formula & space group & method & result \\
\hline
ordered Mg$_{0.2}$Cd$_{0.8}$Te & I$\bar{4}$m2, tetragonal & r2SCAN+rVV10 & electron occupation of the 4d subshell per cadmium atom 10; normalized first moment of the occupied Cd 4d projected density of states about the VBM -8.21 eV; electron occupation of the 5s subshell per tellurium atom 1.9; normalized first moment of the occupied Te 5s projected density of states about the VBM -10.65 eV; electron occupation of the 5p subshell per tellurium atom 5.1; normalized first moment of the occupied Te 5p projected density of states about the VBM -1.88 eV \\
Ba$_2$CaYCo$_8$O$_{14}$ & P1, triclinic & r2SCAN+U & electron occupation of the 5p subshell per barium atom 5.9; normalized first moment of the occupied Ba 5p projected density of states about the VBM -12.05 eV; electron occupation of the 4d subshell per yttrium atom 1.2; normalized first moment of the occupied Y 4d projected density of states about the VBM -3.55 eV; electron occupation of the 3d subshell per cobalt atom 7.1; normalized first moment of the occupied Co 3d projected density of states about the VBM -3.48 eV \\
ScMgCo & Cmcm, orthorhombic & r²SCAN & electron occupation of the 3d subshell per scandium atom 2.0; centre of gravity of the occupied Sc 3d states with respect to the Fermi energy -1.70 eV; electron occupation of the 3d subshell per cobalt atom 7.9; centre of gravity of the occupied Co 3d states with respect to the Fermi energy -2.06 eV \\
Sr$_2$CuAsN & P2$_1$/m, monoclinic & r²SCAN & electron occupation of the 3d subshell per copper atom 9.6; centre of gravity of the occupied Cu 3d states with respect to the Fermi energy -2.97 eV; electron occupation of the 4s subshell per arsenic atom 1.8; centre of gravity of the occupied As 4s states with respect to the Fermi energy -10.25 eV; electron occupation of the 4p subshell per arsenic atom 4.5; centre of gravity of the occupied As 4p states with respect to the Fermi energy -1.95 eV \\
C$_{18}$H$_{15}$BrO$_3$ & P$\bar{1}$, triclinic & r2SCAN+rVV10 & electron occupation of the 2p subshell per carbon atom 2.8; normalized first moment of the occupied C 2p projected density of states about the VBM -4.43 eV; electron occupation of the 1s subshell per hydrogen atom 0.7; normalized first moment of the occupied H 1s projected density of states about the VBM -4.89 eV; electron occupation of the 2p subshell per oxygen atom 4.4; normalized first moment of the occupied O 2p projected density of states about the VBM -3.92 eV \\
CuMgMn$_4$O$_8$ & P1, triclinic & r2SCAN+U & electron occupation of the 3d subshell per copper atom 9.2; normalized first moment of the occupied Cu 3d projected density of states about the VBM -3.76 eV; electron occupation of the 3d subshell per manganese atom 4.9; normalized first moment of the occupied Mn 3d projected density of states about the VBM -3.82 eV; electron occupation of the 2p subshell per oxygen atom 5.1; normalized first moment of the occupied O 2p projected density of states about the VBM -3.90 eV \\
Pr$_2$AlGe$_6$ & C2/m, monoclinic & r²SCAN & electron occupation of the 5d subshell per praseodymium atom 2.3; centre of gravity of the occupied Pr 5d states with respect to the Fermi energy -2.84 eV; electron occupation of the 3p subshell per aluminum atom 1.9; centre of gravity of the occupied Al 3p states with respect to the Fermi energy -4.97 eV; electron occupation of the 4s subshell per germanium atom 1.3; centre of gravity of the occupied Ge 4s states with respect to the Fermi energy -8.91 eV \\
Zr2TiAl3 & P63/mmc & r²SCAN & electron occupation of the 4d subshell per zirconium atom 3.1; centre of gravity of the occupied Zr 4d states with respect to the Fermi energy -1.51 eV; electron occupation of the 3d subshell per titanium atom 2.9; centre of gravity of the occupied Ti 3d states with respect to the Fermi energy -1.36 eV; electron occupation of the 3p subshell per aluminum atom 2.4; centre of gravity of the occupied Al 3p states with respect to the Fermi energy -2.97 eV \\
SrBiCoRuO$_6$ & Pc, monoclinic & r2SCAN+U & electron occupation of the 6s subshell per bismuth atom 1.8; normalized first moment of the occupied Bi 6s projected density of states about the VBM -8.97 eV; electron occupation of the 6p subshell per bismuth atom 1.3; normalized first moment of the occupied Bi 6p projected density of states about the VBM -4.05 eV; electron occupation of the 3d subshell per cobalt atom 7.1; normalized first moment of the occupied Co 3d projected density of states about the VBM -3.06 eV \\
ordered HfVGe$_{0.5}$Si$_{0.5}$ & P4mm, tetragonal & r²SCAN & electron occupation of the 5d subshell per hafnium atom 3.2; centre of gravity of the occupied Hf 5d states with respect to the Fermi energy -2.17 eV; electron occupation of the 3d subshell per vanadium atom 4.0; centre of gravity of the occupied V 3d states with respect to the Fermi energy -1.62 eV; electron occupation of the 4s subshell per germanium atom 1.3; centre of gravity of the occupied Ge 4s states with respect to the Fermi energy -9.44 eV \\
PdPtCuIn & Pmmm & r²SCAN & electron occupation of the 5s subshell per indium atom 1.2; centre of gravity of the occupied In 5s states with respect to the Fermi energy -6.44 eV; electron occupation of the 5p subshell per indium atom 2.1; centre of gravity of the occupied In 5p states with respect to the Fermi energy -4.35 eV \\
BaBi$_2$O$_6$ & P$\bar{3}$1m, trigonal & r²SCAN & electron occupation of the 5p subshell per barium atom 6.0; normalized first moment of the occupied Ba 5p projected density of states about the VBM -9.69 eV; electron occupation of the 6s subshell per bismuth atom 1.0; normalized first moment of the occupied Bi 6s projected density of states about the VBM -8.11 eV; electron occupation of the 6p subshell per bismuth atom 1.1; normalized first moment of the occupied Bi 6p projected density of states about the VBM -3.24 eV \\
CaZrPd$_2$ & P4/mmm, tetragonal & r²SCAN & electron occupation of the 4d subshell per zirconium atom 3.0; centre of gravity of the occupied Zr 4d states with respect to the Fermi energy -2.70 eV; electron occupation of the 4d subshell per palladium atom 9.3; centre of gravity of the occupied Pd 4d states with respect to the Fermi energy -3.49 eV \\
ordered ScMg$_{0.5}$Zn$_{1.5}$ & P$\bar{3}$m1, trigonal & r²SCAN & electron occupation of the 3d subshell per scandium atom 2.3; centre of gravity of the occupied Sc 3d states with respect to the Fermi energy -1.65 eV; electron occupation of the 3d subshell per zinc atom 9.9; centre of gravity of the occupied Zn 3d states with respect to the Fermi energy -7.42 eV \\
RbVOF$_3$ & Pbam, orthorhombic & r2SCAN+U & electron occupation of the 2p subshell per fluorine atom 5.7; normalized first moment of the occupied F 2p projected density of states about the VBM -4.47 eV \\
Ba2Pt4GeAs3 & P-4m2 & r²SCAN & electron occupation of the 4p subshell per germanium atom 2.9; centre of gravity of the occupied Ge 4p states with respect to the Fermi energy -3.40 eV; electron occupation of the 4s subshell per arsenic atom 1.7; centre of gravity of the occupied As 4s states with respect to the Fermi energy -11.55 eV; electron occupation of the 4p subshell per arsenic atom 3.7; centre of gravity of the occupied As 4p states with respect to the Fermi energy -4.05 eV \\
C$_2$H$_{14}$N$_2$Nd$_2$O$_{16}$S$_4$ & P2$_1$/c, monoclinic & r2SCAN+rVV10 & electron occupation of the 2p subshell per carbon atom 2.9; normalized first moment of the occupied C 2p projected density of states about the VBM -5.51 eV; electron occupation of the 3p subshell per sulfur atom 1.6; normalized first moment of the occupied S 3p projected density of states about the VBM -5.54 eV; electron occupation of the 2p subshell per oxygen atom 4.9; normalized first moment of the occupied O 2p projected density of states about the VBM -3.19 eV \\
ZnGaAl$_2$ & P4/mmm, tetragonal & r²SCAN & electron occupation of the 3p subshell per aluminum atom 2.3; centre of gravity of the occupied Al 3p states with respect to the Fermi energy -4.63 eV \\
LiY(BH$_4$)$_4$ & P$\bar{4}$2m, tetragonal & r2SCAN+rVV10 & electron occupation of the 4d subshell per yttrium atom 1.6; normalized first moment of the occupied Y 4d projected density of states about the VBM -2.16 eV; electron occupation of the 2p subshell per boron atom 2.7; normalized first moment of the occupied B 2p projected density of states about the VBM -1.13 eV; electron occupation of the 1s subshell per hydrogen atom 1.0; normalized first moment of the occupied H 1s projected density of states about the VBM -2.29 eV \\
Sr4Pd2Ag5 & P2/m & r²SCAN & electron occupation of the 4d subshell per palladium atom 9.7; centre of gravity of the occupied Pd 4d states with respect to the Fermi energy -2.58 eV; electron occupation of the 4d subshell per silver atom 9.9; centre of gravity of the occupied Ag 4d states with respect to the Fermi energy -4.86 eV \\
V$_2$MoCo$_9$ & R3m, rhombohedral & r²SCAN & electron occupation of the 3d subshell per vanadium atom 3.9; centre of gravity of the occupied V 3d states with respect to the Fermi energy -2.59 eV; electron occupation of the 4d subshell per molybdenum atom 5.4; centre of gravity of the occupied Mo 4d states with respect to the Fermi energy -3.65 eV; electron occupation of the 3d subshell per cobalt atom 7.9; centre of gravity of the occupied Co 3d states with respect to the Fermi energy -2.22 eV \\
BaPtBiSb & Cmcm, orthorhombic & r2SCAN+rVV10 & electron occupation of the 5p subshell per barium atom 6.0; centre of gravity of the occupied Ba 5p states with respect to the Fermi energy -13.99 eV; electron occupation of the 5d subshell per platinum atom 9.1; centre of gravity of the occupied Pt 5d states with respect to the Fermi energy -3.65 eV; electron occupation of the 6s subshell per bismuth atom 1.8; centre of gravity of the occupied Bi 6s states with respect to the Fermi energy -11.05 eV \\
Ca$_2$Au$_3$Si & Pmm2, orthorhombic & r²SCAN & electron occupation of the 5d subshell per gold atom 9.8; centre of gravity of the occupied Au 5d states with respect to the Fermi energy -4.81 eV; electron occupation of the 3p subshell per silicon atom 3.5; centre of gravity of the occupied Si 3p states with respect to the Fermi energy -2.88 eV \\
ordered Hg$_{0.5}$Cd$_{0.5}$Se & P3m1, trigonal & r2SCAN+rVV10 & electron occupation of the 5d subshell per mercury atom 10; normalized first moment of the occupied Hg 5d projected density of states about the VBM -6.46 eV; electron occupation of the 4d subshell per cadmium atom 10; normalized first moment of the occupied Cd 4d projected density of states about the VBM -8.16 eV; electron occupation of the 4p subshell per selenium atom 5.1; normalized first moment of the occupied Se 4p projected density of states about the VBM -2.30 eV \\
Ca$_2$Pt$_2$InGe$_3$ & Cm, monoclinic & r²SCAN & electron occupation of the 5d subshell per platinum atom 9.1; centre of gravity of the occupied Pt 5d states with respect to the Fermi energy -3.86 eV; electron occupation of the 5s subshell per indium atom 1.3; centre of gravity of the occupied In 5s states with respect to the Fermi energy -5.79 eV; electron occupation of the 5p subshell per indium atom 2.3; centre of gravity of the occupied In 5p states with respect to the Fermi energy -3.33 eV \\
ordered Zr$_{0.5}$Ti$_{0.5}$Cu$_2$ & P4/mmm, tetragonal & r²SCAN & electron occupation of the 4d subshell per zirconium atom 3.3; centre of gravity of the occupied Zr 4d states with respect to the Fermi energy -2.40 eV; electron occupation of the 3d subshell per titanium atom 3.0; centre of gravity of the occupied Ti 3d states with respect to the Fermi energy -2.17 eV; electron occupation of the 3d subshell per copper atom 9.7; centre of gravity of the occupied Cu 3d states with respect to the Fermi energy -3.67 eV \\
Y$_3$Ir$_2$In$_4$ & P$\bar{6}$, hexagonal & r²SCAN & electron occupation of the 4d subshell per yttrium atom 2.0; centre of gravity of the occupied Y 4d states with respect to the Fermi energy -2.29 eV; electron occupation of the 5d subshell per iridium atom 8.1; centre of gravity of the occupied Ir 5d states with respect to the Fermi energy -2.31 eV; electron occupation of the 5s subshell per indium atom 1.1; centre of gravity of the occupied In 5s states with respect to the Fermi energy -5.93 eV \\
Li$_3$Sr$_2$TaN$_4$ & Pnnm, orthorhombic & r²SCAN & electron occupation of the 5d subshell per tantalum atom 3.0; normalized first moment of the occupied Ta 5d projected density of states about the VBM -2.50 eV; electron occupation of the 2p subshell per nitrogen atom 4.6; normalized first moment of the occupied N 2p projected density of states about the VBM -1.59 eV \\
ordered CaNi$_2$As$_{0.5}$P$_{1.5}$ & P$\bar{4}$m2, tetragonal & r²SCAN & electron occupation of the 3p subshell per phosphorus atom 4.1; centre of gravity of the occupied P 3p states with respect to the Fermi energy -4.25 eV \\
Li$_2$UGeSe$_4$ & P2/m, monoclinic & r²SCAN & electron occupation of the 4p subshell per selenium atom 4.6; normalized first moment of the occupied Se 4p projected density of states about the VBM -2.79 eV \\
Ti$_3$Nb$_2$Si$_4$ & P2$_1$/c, monoclinic & r²SCAN & electron occupation of the 3d subshell per titanium atom 3.1; centre of gravity of the occupied Ti 3d states with respect to the Fermi energy -2.04 eV; electron occupation of the 4d subshell per niobium atom 4.4; centre of gravity of the occupied Nb 4d states with respect to the Fermi energy -2.60 eV; electron occupation of the 3p subshell per silicon atom 2.9; centre of gravity of the occupied Si 3p states with respect to the Fermi energy -3.64 eV \\
LuZnSn2 & P4/nmm & r²SCAN & electron occupation of the 5d subshell per lutetium atom 2.5; centre of gravity of the occupied Lu 5d states with respect to the Fermi energy -2.66 eV; electron occupation of the 4f subshell per lutetium atom 14; centre of gravity of the occupied Lu 4f states with respect to the Fermi energy -5.34 eV; electron occupation of the 3d subshell per zinc atom 10; centre of gravity of the occupied Zn 3d states with respect to the Fermi energy -7.82 eV \\